| formula | case | theory | remark | result |
|---|---|---|---|---|
| aqueous cleavage of the Si-O bond of Si(OH)3-OAl(OH)3⁻ (a cluster model of a silicate of Al) by HF2⁻ | 3 additional explicit water molecules, 1 M etchant, associative mechanism | ωB97M-V/C-PCM//B3LYP-D4 | this method missed its lab check; the change with temperature is unreliable; continuum solvation is poor at so high a charge; the metal has fewer neighbors than in many solids, so may react far more easily than its film; the metal may hold too few waters; forms with a further bridge, which can be much lower, were left out | lg(k/s⁻¹) per bond from Eyring theory at 80 °C and c(etchant) = 1 mol/L 2.2 |
| aqueous-phase rupture of the Si–O linkage in Si(OSiH3)2(OH)-OSiH3, a cluster mimicking SiO2, by OH⁻ in the presence of N(CH3)4⁺ | explicit solvation by 3 extra waters, 1 molar etchant in preassociated form, associative channel | r²SCAN-D4/SMD//B3LYP-D4 | this method missed its lab check; the change with temperature is unreliable | log10 of the Eyring rate constant per bond (s⁻¹) at 80 °C and 1 M preassociated etchant 2.9 |
| aqueous GeH(SiH3)(OH)-SiH3 + HF reaction (Ge–Si cleavage, SiGe cluster model) | 3 additional explicit water molecules, 1 M etchant, associative mechanism | LC-ωPBE-D3(BJ)/SMD//B3LYP-D4 | this method missed its lab check; the change with temperature is unreliable; ωB97M-V's barriers for Ge and SiGe are far above those from measured etch rates | lg(k/s⁻¹) per bond from Eyring theory at 80 °C and c(etchant) = 1 mol/L -13.3 |
| Si–Cl bond scission by HF2⁻(aq) in the SiH(SiH3)2–Cl cluster representing a halogen-etched Si surface | 3 additional explicit water molecules, 1 M etchant, associative mechanism | PBE0-D3(BJ)/SMD//B3LYP-D4 | this method missed its lab check; the change with temperature is unreliable; rough, as its top isn't a saddle | lg(k/s⁻¹) per bond from Eyring theory at 80 °C and c(etchant) = 1 mol/L 5.5 |
| the aqueous cleavage of the Ge-O bond of GeF3-OSiH3 (a cluster model of SiGe's oxide) by HF2⁻ | 3 further explicit waters, etchant at 1 mol/L, associative path | LC-ωPBE-D3(BJ)/SMD//B3LYP-D4 | this method missed its lab check; the change with temperature is unreliable | lg(k/s⁻¹) per bond from Eyring theory at 80 °C and c(etchant) = 1 mol/L 5.7 |
| aqueous cleavage of the Si-O bond of Si(OH)-O at a bridgehead of the cage Si(OSiH2O)3SiH (a cluster model of SiO2) by H3PO4 | 3 additional explicit water molecules, 1 M etchant, associative mechanism | ωB97M-V/C-PCM//B3LYP-D4 | this method missed its lab check; the change with temperature is unreliable | lg(k/s⁻¹) per bond from Eyring theory at 80 °C and c(etchant) = 1 mol/L -0.7; lg(k/s⁻¹) per bond from Eyring theory at 160 °C and c(etchant) = 1 mol/L -0.4 |
| Si–N bond rupture upon H2SO4 attack on the silicon nitride model compound Si(NHSiH3)2F-NHSiH3 in aqueous media | explicit solvation by 3 extra waters, 1 molar etchant in preassociated form, associative channel | PBE0-D3(BJ)/SMD//B3LYP-D4 | this method missed its lab check; the change with temperature is unreliable; another path, with a much lower barrier, may be taken instead; ωB97M-V's Si-N barriers are far below those from measured etch rates | log10 of the Eyring rate constant per bond (s⁻¹) at 80 °C and 1 M preassociated etchant 7.4; log10 of the Eyring rate constant per bond (s⁻¹) at 160 °C and 1 M preassociated etchant 6.7 |
| Si–N bond rupture upon H2SO4 attack on the silicon nitride model compound SiF3-N(SiH3)2 in aqueous media | explicit solvation by 3 extra waters, 1 molar etchant in preassociated form, associative channel | r²SCAN-D4/SMD//B3LYP-D4 | this method missed its lab check; the change with temperature is unreliable; ωB97M-V's Si-N barriers are far below those from measured etch rates | log10 of the Eyring rate constant per bond (s⁻¹) at 80 °C and 1 M preassociated etchant 3.9; log10 of the Eyring rate constant per bond (s⁻¹) at 160 °C and 1 M preassociated etchant 3.8 |
| Ge–H bond oxidation in Ge(GeH3)2F-H (Ge cluster model) by aqueous HO2⁻ | 3 additional explicit water molecules, 1 M etchant, stepwise oxidation | r²SCAN-D4/SMD//B3LYP-D4 | this method missed its lab check; the change with temperature is unreliable; ωB97M-V's barriers for Ge and SiGe are far above those from measured etch rates | lg(k/s⁻¹) per bond from Eyring theory at 80 °C and c(etchant) = 1 mol/L 2.6 |
| the aqueous cleavage of the B-O bond of [B(OH)F2-OSiH3]⁻ (a cluster model of borosilicate glass) by water | 3 further explicit waters, in pure water, dissociative path | PBE0-D3(BJ)/SMD//B3LYP-D4 | this method missed its lab check; the change with temperature is unreliable; rough, as its top isn't a saddle | log10 k (Eyring, per bond, k in s⁻¹, 80 °C, pure water) -2.8; log10 k (Eyring, per bond, k in s⁻¹, 160 °C, pure water) -1.3 |
| the aqueous cleavage of the Si-H bond of Si(SiH3)(PH2)(OH)-H (a cluster model of silicon with phosphorus) by OH⁻ | 3 further explicit waters, etchant at 1 mol/L, associative path | ωB97M-V/C-PCM//B3LYP-D4 | this method missed its lab check; the change with temperature is unreliable | lg(k/s⁻¹) per bond from Eyring theory at 80 °C and c(etchant) = 1 mol/L 4.9 |
| aqueous cleavage of the Si-Br bond of Si(SiH3)3-Br (a cluster model of silicon after a halogen's etch) by water (helped by NH4⁺) | 3 additional explicit water molecules, 1 M etchant, associative mechanism | r²SCAN-D4/SMD//B3LYP-D4 | this method missed its lab check; the change with temperature is unreliable | lg(k/s⁻¹) per bond from Eyring theory at 80 °C and c(etchant) = 1 mol/L 5.5 |
| aqueous cleavage of the Si-O bond of Si(CH3)(OH)2-OSiH3 (a cluster model of a low-k organosilicate) by water (helped by H2PO4⁻) | 3 additional explicit water molecules, 1 M etchant, associative mechanism | ωB97M-V/C-PCM//B3LYP-D4 | this method missed its lab check; the change with temperature is unreliable | lg(k/s⁻¹) per bond from Eyring theory at 80 °C and c(etchant) = 1 mol/L -0.1; lg(k/s⁻¹) per bond from Eyring theory at 160 °C and c(etchant) = 1 mol/L 0.4 |
| the aqueous cleavage of the Ge-Ge bond of GeH3-GeH3 (a cluster model of germanium) by OH⁻ | 3 further explicit waters, etchant at 1 mol/L, direct path with no adduct | PBE0-D3(BJ)/SMD//B3LYP-D4 | this method missed its lab check; the change with temperature is unreliable; ωB97M-V's barriers for Ge and SiGe are far above those from measured etch rates | lg(k/s⁻¹) per bond from Eyring theory at 80 °C and c(etchant) = 1 mol/L -3.5 |
| aqueous cleavage of the Sn-O bond of Sn(OH)3-OZn(OH)(H2O)2 (a cluster model of an oxide of In, Ga, Zn or Sn, such as IGZO or ITO) by F⁻ | extra explicit waters: 3, etchant: 1 M, path: new group binds to the metal first | ωB97M-V/C-PCM//B3LYP-D4 | this method missed its lab check; the change with temperature is unreliable; the metal has fewer neighbors than in many solids, so may react far more easily than its film; the metal may hold too few waters; ωB97M-V's barriers on metals are below measured ones; forms with a further bridge, which can be much lower, were left out | lg(k/s⁻¹) per bond from Eyring theory at 80 °C and c(etchant) = 1 mol/L 5.2 |
| aqueous cleavage of the Ga-O bond of Ga(OH)2(H2O)-OZn(OH)(H2O)2 (a cluster model of an oxide of In, Ga, Zn or Sn, such as IGZO or ITO) by water | +3 explicit H2O, pure H2O, hydrolysis | LC-ωPBE-D3(BJ)/SMD//B3LYP-D4 | this method missed its lab check; the change with temperature is unreliable; the metal has fewer neighbors than in many solids, so may react far more easily than its film; the metal may hold too few waters; ωB97M-V's barriers on metals are below measured ones; forms with a further bridge, which can be much lower, were left out | log10 k (Eyring, per bond, k in s⁻¹, 80 °C, pure water) 4.6; log10 k (Eyring, per bond, k in s⁻¹, 160 °C, pure water) 4.4 |
| aqueous Si–N hydrolysis of the Si(NH2)2F-NHSiH3 cluster model of SiN_x with water as the attacking species | no further explicit waters, etchant at 1 mol/L, associative path | PBE0-D3(BJ)/SMD//B3LYP-D4 | this method missed its lab check; the change with temperature is unreliable; probably overstates the barrier, as another protonated group would leave first; ωB97M-V's Si-N barriers are far below those from measured etch rates | log10 k (Eyring, per bond, k in s⁻¹, 80 °C, pure water) -2.9; log10 k (Eyring, per bond, k in s⁻¹, 160 °C, pure water) 0.0 |
| the aqueous cleavage of the Zr-N bond of ZrF3-NHZr(OH)3 (a cluster model of the oxidised surface of a nitride of Zr) by HF with H3O⁺ | 3 further explicit waters, etchant at 1 mol/L, its parts already together, a path on which the metal first binds the new group | r²SCAN-D4/SMD//B3LYP-D4 | this method missed its lab check; the change with temperature is unreliable; the metal has fewer neighbors than in many solids, so may react far more easily than its film; the metal may hold too few waters; ωB97M-V's barriers on metals are below measured ones; forms with a further bridge, which can be much lower, were left out | log10 of the Eyring rate constant per bond (s⁻¹) at 80 °C and 1 M preassociated etchant 3.9 |
| the aqueous cleavage of the Si-O bond of SiH2(SiH3)-OH (a cluster model of silicon) by F⁻ | 3 further explicit waters, etchant at 1 mol/L, associative path | DLPNO-CCSD(T)/CBS//B3LYP-D4 plus ωB97M-V/SMD solvation | this method missed its lab check; the change with temperature is unreliable; rough, as its top isn't a saddle | lg(k/s⁻¹) per bond from Eyring theory at 80 °C and c(etchant) = 1 mol/L -1.1 |
| aqueous cleavage of the Si-H bond of Si(OSiH3)(SiH3)(OH)-H (a cluster model of silicon with oxygen) by water | associative reaction in pure water with 3 more waters included explicitly | LC-ωPBE-D3(BJ)/SMD//B3LYP-D4 | this method missed its lab check; the change with temperature is unreliable | log10 k (Eyring, per bond, k in s⁻¹, 80 °C, pure water) -2.5; log10 k (Eyring, per bond, k in s⁻¹, 160 °C, pure water) -1.3 |
| silicon–hydrogen bond cleavage in SiHF2-H by HF under aqueous conditions | 3 additional explicit water molecules, 1 M etchant, associative mechanism | r²SCAN-D4/SMD//B3LYP-D4 | this method missed its lab check; the change with temperature is unreliable | lg(k/s⁻¹) per bond from Eyring theory at 80 °C and c(etchant) = 1 mol/L 6.4 |
| breaking of the germanium-germanium bond in Ge(GeH3)F2-GeH3 (a molecular model of germanium) by the OH⁻ ion in water | 3 additional explicit water molecules, 1 M etchant, associative mechanism | ωB97M-V/C-PCM//B3LYP-D4 | this method missed its lab check; the change with temperature is unreliable; ωB97M-V's barriers for Ge and SiGe are far above those from measured etch rates | lg(k/s⁻¹) per bond from Eyring theory at 80 °C and c(etchant) = 1 mol/L -1.4 |
| the aqueous cleavage of the Si-O bond of Si(OSiH3)2(SiH3)-OSiH3 (a cluster model of silicon's native oxide) by OH⁻ | 3 further explicit waters, etchant at 1 mol/L, associative path | PBE0-D3(BJ)/SMD//B3LYP-D4 | this method missed its lab check; the change with temperature is unreliable | lg(k/s⁻¹) per bond from Eyring theory at 80 °C and c(etchant) = 1 mol/L 3.7 |
| Si–Si bond rupture on H₂O attack in aqueous medium (silicon represented by the cluster SiH(SiH3)2–SiH3) | extra explicit H2O: 3, medium: pure water, mechanism: direct with no adduct | r²SCAN-D4/SMD//B3LYP-D4 | this method missed its lab check; the change with temperature is unreliable | log10 k (Eyring, per bond, k in s⁻¹, 80 °C, pure water) -8.7; log10 k (Eyring, per bond, k in s⁻¹, 160 °C, pure water) -6.1 |
| Si–F bond scission by OH⁻(aq) in the Si(SiH3)3–F cluster representing a halogen-etched Si surface | 1 further explicit water, etchant at 1 mol/L, associative path | r²SCAN-D4/SMD//B3LYP-D4 | this method missed its lab check; the change with temperature is unreliable; rough, as its top isn't a saddle; with so few waters the separated reactants lie too high, so the etchant seems too reactive | lg(k/s⁻¹) per bond from Eyring theory at 80 °C and c(etchant) = 1 mol/L 7.5 |
| wet-etch reaction in which aqueous F⁻ breaks the Si-Si bond of silicon modeled as a Si(SiH3)F2-SiH3 cluster | 3 additional explicit water molecules, 1 M etchant, associative mechanism | DLPNO-CCSD(T)/CBS//B3LYP-D4 plus ωB97M-V/SMD solvation | this method missed its lab check; the change with temperature is unreliable | lg(k/s⁻¹) per bond from Eyring theory at 80 °C and c(etchant) = 1 mol/L 2.9 |
| breaking of the germanium-hydrogen bond in Ge(SiH3)2(OH)-H (a molecular model of SiGe) by the F⁻ ion in water | 3 additional explicit water molecules, 1 M etchant, associative mechanism | r²SCAN-D4/SMD//B3LYP-D4 | this method missed its lab check; the change with temperature is unreliable; ωB97M-V's barriers for Ge and SiGe are far above those from measured etch rates | lg(k/s⁻¹) per bond from Eyring theory at 80 °C and c(etchant) = 1 mol/L -6.8 |
| aqueous oxidation of the Si-H bond of Si-H on the dimer of a nine-atom cage cut from Si(100) and capped with H (a cluster model of silicon) by H2O2 | 3 additional explicit water molecules, 1 M etchant, stepwise oxidation | LC-ωPBE-D3(BJ)/SMD//B3LYP-D4 | this method missed its lab check; the change with temperature is unreliable | lg(k/s⁻¹) per bond from Eyring theory at 80 °C and c(etchant) = 1 mol/L -12.3 |
| Hf silicate Hf-O bond cleavage by HCl (Hf(OH)3-OSi(OH)3 cluster, water as solvent) | with 3 extra waters treated explicitly, 1 mol L⁻¹ preassembled etchant, metal first coordinates the incoming group | LC-ωPBE-D3(BJ)/SMD//B3LYP-D4 | this method missed its lab check; the change with temperature is unreliable; rough, as its top isn't a saddle; the metal has fewer neighbors than in many solids, so may react far more easily than its film; the metal may hold too few waters; ωB97M-V's barriers on metals are below measured ones; forms with a further bridge, which can be much lower, were left out | log10 of the Eyring rate constant per bond (s⁻¹) at 80 °C and 1 M preassociated etchant 2.1 |
| H3PO4-induced Ti–N bond rupture in the oxidized titanium nitride surface model Ti(OH)3-NHTi(OH)3 under aqueous conditions | extra explicit waters: 3, etchant: 1 M, path: new group binds to the metal first | LC-ωPBE-D3(BJ)/SMD//B3LYP-D4 | this method missed its lab check; the change with temperature is unreliable; the metal has fewer neighbors than in many solids, so may react far more easily than its film; the metal may hold too few waters; ωB97M-V's barriers on metals are below measured ones; forms with a further bridge, which can be much lower, were left out | lg(k/s⁻¹) per bond from Eyring theory at 80 °C and c(etchant) = 1 mol/L 6.5; lg(k/s⁻¹) per bond from Eyring theory at 160 °C and c(etchant) = 1 mol/L 7.7 |
| wet-etch step in which acid hydrolysis with H3O⁺(aq) breaks the B-O bond of BF2-OSi(OH)3 (model cluster for borosilicate glass) | 3 additional explicit water molecules, 1 M etchant, associative mechanism | LC-ωPBE-D3(BJ)/SMD//B3LYP-D4 | this method missed its lab check; the change with temperature is unreliable; rough, as its top isn't a saddle; a lower path may exist; probably too high, as the hydronium must stay beside the bond | lg(k/s⁻¹) per bond from Eyring theory at 80 °C and c(etchant) = 1 mol/L 4.2; lg(k/s⁻¹) per bond from Eyring theory at 160 °C and c(etchant) = 1 mol/L 4.0 |
| HF/HCl-induced Si–Ge scission in Si(GeH3)(OH)2-GeH3 (a cluster mimicking SiGe) in aqueous medium | explicit solvation by 3 extra waters, 1 molar etchant in preassociated form, associative channel | PBE0-D3(BJ)/SMD//B3LYP-D4 | this method missed its lab check; the change with temperature is unreliable; ωB97M-V's barriers for Ge and SiGe are far above those from measured etch rates | log10 of the Eyring rate constant per bond (s⁻¹) at 80 °C and 1 M preassociated etchant 0.2 |